First-principles data

## ordered In0.25Ga0.75P in P3m1, (10-10) biaxial strain, ε = -3.6%
r2SCAN results
energy difference ΔE with respect to the unstrained lattice: 32.75 meV/atom
average in-plane stress (tensile positive): -7.012 GPa

## aluminium arsenide, +3% shear, axes [001] and [110]
PBEsol results
energy difference ΔE with respect to the unstrained lattice: 3.302 meV/atom
shearing stress: 1.544 GPa

## CsRbAu2Te2Se4 in C2, +1% uniaxial strain along [100]
PBEsol results
energy difference ΔE with respect to the unstrained lattice: 0.231 meV/atom
stress along the uniaxial loading direction (positive for tension): 0.240 GPa

## AsTe2 in C2/m, +4.5% shear, axes [001] and [010]
PET-OMat-S (machine-learned potential) results
energy difference ΔE with respect to the unstrained lattice: 0.902 meV/atom
shearing stress: 0.218 GPa

## weberite-type La3TaO7 in Cmcm, +1% [100] uniaxial strain, lateral dimensions fixed
r2SCAN+D3(BJ)+SOC results
energy difference ΔE with respect to the unstrained lattice: 1.225 meV/atom
stress along the uniaxial loading direction (positive for tension): 2.624 GPa

## NaLa2TaO6 in P21/c, -1.6% biaxial strain in the (010) plane
CHGNet 0.3.0 (machine-learned potential) results
energy difference ΔE with respect to the unstrained lattice: 2.920 meV/atom
average in-plane stress (tensile positive): -2.167 GPa

## LiCuSc2Se4 in I-42m, +5.4% shear, axes [100] and [001]
PBEsol results
energy difference ΔE with respect to the unstrained lattice: 2.461 meV/atom
shearing stress: 0.607 GPa

## chalcopyrite ZnSiP2 in I-42d, -3% uniaxial strain along [110], other dimensions held
vdW-DF2 results
energy difference ΔE with respect to the unstrained lattice: 8.997 meV/atom
stress along the uniaxial loading direction (positive for tension): -4.754 GPa

## TiSiO4 in F-43m, +1.5% biaxial strain in the (001) plane
MACE-MPA-0 (machine-learned potential) results
energy difference ΔE with respect to the unstrained lattice: 2.386 meV/atom
average in-plane stress (tensile positive): 1.224 GPa

## YZrIr2Al in I-4m2, ε_[001] = +2.4%, uniaxial
mBEEF results
remark: doubtful
energy difference ΔE with respect to the unstrained lattice: 5.100 meV/atom

## wurtzite cadmium(II) selenide, +3.38% shear, axes [1-100] and [0001]
mBEEF results
energy difference ΔE with respect to the unstrained lattice: 1.550 meV/atom
shearing stress: 0.495 GPa

## Ga3P2Sb in I-4m2, (001) biaxial strain, ε = +1.6%
PBEsol results
energy difference ΔE with respect to the unstrained lattice: 3.871 meV/atom
average in-plane stress (tensile positive): 1.766 GPa